Simulation summary

iron–mercury neutral-atom pair in isolation, iron projectile, mercury target at rest, energies in the laboratory system, classical scattering by the repulsive branch of the lowest state identified by scalar-relativistic r2SCAN (remark: not checked against measurements) -> nuclear stopping power per unit atomic number density at 128 eV 201 eV Å², nuclear stopping power per unit atomic number density at 384 eV 376 eV Å², nuclear stopping power per unit atomic number density at 1278 eV 706 eV Å², nuclear stopping power per unit atomic number density at 3835 eV 1180 eV Å²